Calculated properties

1. tetragonal CdIn2GeAs4 (I-42m), oxygen on the arsenic site (O_As), optimal growth conditions for forming the defect: r²SCAN+rVV10 with HSE06 band edges formation energy with Fermi level at valence band top (charge +1) 1.32 eV, formation energy with Fermi level at valence band top (charge 0) 1.78 eV, formation energy with Fermi level at valence band top (charge -1) 2.39 eV